First-principles data

DD-PBE0 on HSE06 geometries predicts that Sn on Hf's site next to interstitial Cu in monoclinic HfO2 [P21/c] (charge +2, spin 1/2, about C1 symmetry, nucleus: O with 1 Cu at 1.93 Å, 2 Hf at 2.14 to 2.22 Å and 1 Sn at 2.15 Å, 1.93 Å from the atom with the most spin) has an isotropic ¹⁷O hyperfine coupling a of -39.8 MHz, an axial ¹⁷O hyperfine coupling b (A∥ = a + 2b) of -16.0 MHz, a quadrupole coupling eQVzz/h of ¹⁷O of 3.76 MHz and a net spin on the atom (in its Voronoi cell) of 0.088 electrons.